silicon (Si), interstitial nickel adjacent to substitutional sulfur, charge +1, spin 1/2, about C1 symmetry | r2SCAN on HSE06 geometries | spin population summed over all Ni atoms: 0.19 electrons | spin population summed over all S atoms: 0.07 electrons | spin population summed over all Si atoms: 0.74 electrons